Simulation summary

| Compound | System | Theory | Remark | Shortest edge of the pseudocubic cell [Å] | Middle edge of the pseudocubic cell [Å] | Longest edge of the pseudocubic cell [Å] |
|---|---|---|---|---|---|---|
| antipolar orthorhombic (Pbca) HfO2 with Pb on 6.25% of the cation sites and compensating vacancies on 3.12% of the O sites | stress-free, one quasi-random Hf30Pb2O62 cell | DFT (PBEsol) | not checked against measurements | 4.978 | 5.088 | 5.244 |